Calculated properties

LiN (lithium nitride) [#71] by r²SCAN -> mean Bader charge (Li) 0.88 e, mean Bader charge (N) -0.88 e
SmCuAl intermetallic [#189] by r²SCAN -> states at the Fermi level per eV per atom of its element (Sm 5d) 0.98, states at the Fermi level per eV per atom of its element (Cu 3d) 0.099, states at the Fermi level per eV per atom of its element (Al 3p) 0.52
potassium hydrogen oxalate (KHC2O4) [#14] by r2SCAN+rVV10 -> elastic constant (C11) 47.9 GPa, elastic constant (C12) 20.4 GPa, elastic constant (C13) 36.4 GPa, elastic constant (C22) 58.4 GPa, elastic constant (C23) 21.4 GPa, elastic constant (C33) 40.8 GPa
Pt2Cu3Zn3 [Pmmm] by r²SCAN -> interband ε2 (3 eV) 10, interband ε2 (5 eV) 6.7
C8H22I6N2Sn2 [C2/c] by r2SCAN+rVV10 -> hole mass (at 3° from c) 1.1 m_e, hole mass (at 3° from the normal to the bc plane) 15 m_e, hole mass (along b) 24 m_e
Ba9Sc2Si6O24 [#148] by r²SCAN -> mean Bader charge (Ba) 1.61 e, mean Bader charge (Sc) 2.15 e, mean Bader charge (Si) 3.29 e, mean Bader charge (O) -1.61 e
YMg5Ag6 intermetallic [#10] by r²SCAN -> nearest neighbours (Mg–Ag) 2.80 Å, nearest neighbours (Y–Ag) 2.98 Å
gersdorffite (nickel arsenic sulfide) [#198] by r²SCAN -> mean Bader charge (Ni) 0.38 e, mean Bader charge (As) 0.27 e, mean Bader charge (S) -0.64 e
Sc2TiIn [Cmcm] by r²SCAN -> resistivity times mean free path along worst axis 59.9 ×10⁻¹⁶ Ω m²
Ti2FeAl3 intermetallic [#194] by r²SCAN -> shear modulus 99.0 GPa, Young's modulus 235 GPa, Poisson ratio 0.19, density 4.28 g/cm³, hydrostatic bulk modulus 126 GPa, universal anisotropy index 0.00
Zr2Ni2In intermetallic [#65] by r²SCAN -> mean interband ε2 from 800 to 2500 nm 32
ScMnRh2 intermetallic [#123] by r²SCAN -> formation energy -0.75 eV/atom
LaNiSb (lanthanum nickel antimonide) [#109] by HSE06 -> calculated band gap 0.00 eV
gadolinium vanadate (GdVO4) [#88] by r²SCAN -> electrons per atom (filled shells, Gd 5d) 1.1, band centre from the valence band top (filled shells, Gd 5d) -2.97 eV, electrons per atom (filled shells, Gd 4f) 7.1, band centre from the valence band top (filled shells, Gd 4f) -2.33 eV, electrons per atom (filled shells, V 3d) 2.9, band centre from the valence band top (filled shells, V 3d) -3.27 eV
CaYRh2Ga intermetallic [#44] by r²SCAN -> volume 20.1 Å³/atom
TbRhGe [Pnma] by r²SCAN -> bulk modulus 127 GPa